DFT results

Calculations on [Zn(H2O)6]²⁺ + C6H4O2²⁻ = [Zn(C6H4O2)(H2O)4] + 2 H2O (aqueous) (ligand, in any protonation state: catecholate) with DLPNO-CCSD(T)/CBS//B3LYP-D4 plus ωB97M-V/SMD solvation with no outer waters (remark: the same calculation in ωB97M-V/SMD missed its lab check; the method's mean absolute error on like measurements is 9.5 log units) yield a common logarithm of the equilibrium binding constant at 25 °C of 24.8.
Calculations on the aqueous complexation of [Sn(H2O)5]²⁺ by C6H5O7³⁻ yielding [Sn(C6H5O7)(H2O)]⁻ plus 4 H2O (ligand, in any protonation state: citrate) with r2SCAN-D4/SMD//B3LYP-D4 with no outer waters (remark: the same calculation in ωB97M-V/SMD missed its lab check; the method's mean absolute error on like measurements is 8.8 log units) yield a common logarithm of the equilibrium binding constant at 25 °C of 29.7.
Calculations on the aqueous complexation reaction [Fe(H2O)6]2+ + NH3 = [Fe(NH3)(H2O)5]2+ + H2O with LC-ωPBE-D3(BJ)/SMD//B3LYP-D4 with no outer waters (remark: the same calculation in ωB97M-V/SMD missed its lab check; the method's mean absolute error on like measurements is 8.8 log units) yield a common logarithm of the equilibrium binding constant at 25 °C of 5.4.
With ωB97M-V/SMD//B3LYP-D4 with 12 explicit outer waters, we obtain for Cl⁻ coordination to aqueous [PbCl3(H2O)]⁻ that releases H2O and forms [PbCl4]²⁻ (remark: this method missed its lab check; the method's mean absolute error on like measurements is 1.8 log units; a species may have a lower form) a common logarithm of the equilibrium binding constant at 25 °C of -0.1 and a Δ_rG° at 25 °C of 0.7 kJ/mol.